Simulation summary

the reaction NiCp(NO)* → Ni(NO)* + (Cp)* on Ni-terminated δ-Ni2Si(100) (axes b < a < c) precovered with 3.8 Cl per nm² (1.05 nm² surface supercell) was studied in r2SCAN+rVV10//rev-vdW-DF2 (remark: the same calculation in rev-vdW-DF2 missed its lab check on clean surfaces' barriers; the layer rearranges into a higher form than its reference, and a lower one may exist; an adsorbate's ring lies on the surface, and has nearly left its metal; the barrier may be too high, as the path starts above the reactants' lowest state), where its activation barrier from the adsorbed reactant equals 1.37 eV.
Within r2SCAN+rVV10, polar Pca2₁ ZrO2 containing Ga on 6.25% of cation sites together with compensating O-site vacancies on 1.56% of O sites ((001) epitaxial film, biaxial strain of -3%, alloy modelled by one Zr30Ga2O63 SQS, spatially uniform switching by oxygen transit through the metal planes, via Pbcm) (remark: this method missed its lab check; real films switch at far lower fields) is found to have an intrinsic coercive field from the path's steepest slope (forward) of 12.0 MV/cm and an intrinsic coercive field from the path's steepest slope (backward) of 9.5 MV/cm.
The Mg-Sc pair (Mg_Si–Sc_Si) in 4H-SiC in No. 186 (4H polytype, charge +1, spin 2, on the hexagonal site of Si and the quasi-cubic site of Si, about Cs symmetry, nucleus: Mg with 4 C at 2.09 to 2.15 Å, part of the defect, 5.08 Å from the atom with the most spin) was studied in PBEsol on HSE06 geometries (remark: the ground state is unsure; not a gapped ground state in this method; the isotropic part lacks core polarization), where its isotropic ²⁵Mg hyperfine coupling a equals 2.09 MHz and its axial ²⁵Mg hyperfine coupling b (A∥ = a + 2b) equals 0.24 MHz.
Within TASK on r2SCAN geometries, Ga_Cd-doped wurtzite CdSe (P63mc, 2.78% of Cd sites, 4.9×10²⁰ cm⁻³) (regular array of uncharged dopant atoms, r2SCAN+rVV10-optimized cell of the undoped host, spin-orbit effects omitted) (remark: not checked against measurements) is found to have a theoretical band gap of the undoped host of 2.102 eV.
A substitutional Sr impurity at the Ce site in ceria (CeO2) was studied in DD-RSH-CAM, where its distance from the Sr atom to its nearest neighbour, O (charge +2) equals 2.44 Å, its displacement of the Sr atom from the lattice site (charge +2) equals 0.00 Å, its distance from the Sr atom to its nearest neighbour, O (charge 0) equals 2.46 Å, its displacement of the Sr atom from the lattice site (charge 0) equals 0.05 Å, its distance from the Sr atom to its nearest neighbour, O (charge -2) equals 2.52 Å and its displacement of the Sr atom from the lattice site (charge -2) equals 0.00 Å.
Within r2SCAN on HSE06 geometries, Tc on Hf's site in monoclinic HfO2 in P21/c (charge -2, spin 1/2, about C1 symmetry, nucleus: O with 2 Hf at 1.98 to 2.08 Å and 1 Tc at 2.08 Å, 2.08 Å from the atom with the most spin) (remark: in a test radical the isotropic part was over 25% off the all-electron value) is found to have an isotropic ¹⁷O hyperfine coupling a of 1.11 MHz and an axial ¹⁷O hyperfine coupling b (A∥ = a + 2b) of -2.80 MHz.
a single Re adatom on monolayer WS2 was studied in transition-state theory on r2SCAN+rVV10 (remark: this method missed its lab check on barriers; the adatom is metastable, as it's lower once it enters or rearranges the surface; assumes that the spin changes freely along the path), where its rate per path of hopping in the easiest direction (25 °C) equals 980 s⁻¹, its rate per path of hopping in the easiest direction (100 °C) equals 130000 s⁻¹, its rate per path of hopping in the easiest direction (250 °C) equals 3.2e+07 s⁻¹ and its rate per path of hopping in the easiest direction (400 °C) equals 6.9e+08 s⁻¹.
Within DFT (r2SCAN), an O atom (bonded to 2 Ga and 1 Zn at 1.82 to 2.07 Å) in amorphous Ga-Zn oxide (Ga:Zn = 5:1) (defect-free, quenched sample 6) (remark: such values missed their lab check; a learned potential made the glass) is found to have a quadrupole coupling C_Q of ¹⁷O of -7.02 MHz and a field-gradient asymmetry η of 0.55.
Within ωB97M-V/SMD//B3LYP-D4, the aqueous cleavage of the Ta-O bond of TaO(OH)2-OTaO(OH)2 (a cluster model of Ta2O5) by HF2⁻ (3 further explicit waters, etchant at 1 mol/L, a path on which the metal first binds the new group) (remark: this method missed its lab check; includes the metal's uptake of water; the metal may hold too few waters; forms with a further bridge, which can be much lower, were left out) is found to have a Gibbs energy of the reactant complex relative to the separated reactants (25 °C) of -75.5 kJ/mol, a Gibbs energy of the first transition state relative to the separated reactants (Ta-F forms and H transfer, 25 °C) of -52.6 kJ/mol, a Gibbs energy of the second transition state relative to the separated reactants (H transfer, 25 °C) of -101.7 kJ/mol, a Gibbs energy of the second intermediate relative to the separated reactants (with the bond whole and a new group other than water on the metal, 25 °C) of -121.8 kJ/mol and a Gibbs energy of the third transition state relative to the separated reactants (Ta-F forms, 25 °C) of -93.5 kJ/mol.
Within LAK on r2SCAN geometries, an O atom (bonded to 1 Ga and 2 Zn; 3.69 Å from the defect) at interstitial H (charge -1; as a hydroxyl; nearest metals Zn at 2.4 Å, Zn at 2.5 Å, Zn at 2.5 Å, Zn at 2.6 Å and Ga at 2.8 Å) in a-Ga-Zn-O (cation ratio Ga:Zn = 1:5) (remark: such values missed their lab check; a learned potential made the glass; metals trap two of the electrons, and in HSE06 such forms are almost never as stable as charge +1; includes a lasting rearrangement of the glass) is found to have a quadrupole coupling C_Q of ¹⁷O of 4.57 MHz.
the gas-phase dissociative ionization e⁻ + AlMe2(hmds) → AlMe2 + hmds⁺ (rearranged) + 2 e⁻ (hmds: bis(trimethylsilyl)amido) was studied in ωB97M-V//ωB97X-D3(BJ) (remark: not checked against measurements), where its thermochemical threshold energy at 0 K equals 10.54 eV.
Within PBE0-D3(BJ)//ωB97X-D3(BJ) (ωB97X-V for some structures), the gas-phase reaction Ru(cymene) + Si(OH)(NH2)3 → RuH(OSi(NH2)3)(cymene) (second reactant: a molecular model of a silanol on nitride; surface modeled: silicon nitride; cymene: p-cymene) (remark: not checked against measurements; the new group bends back onto the metal, which a surface may not allow) is found to have a reaction enthalpy at 298 K of -233.9 kJ/mol.